Cd4FeOSe4 (100) (space group I-4, No. 82) (slab thickness = 13.6 Å) was studied in HSE06 hybrid DFT (remark: doubtful), where its electron affinity equals 5.23 eV. A 2D sheet of Hf4SnSe9Te (space group Cm, No. 8) (1 layer thick) was studied in r2SCAN+D3(BJ), where its electron affinity equals 5.31 eV.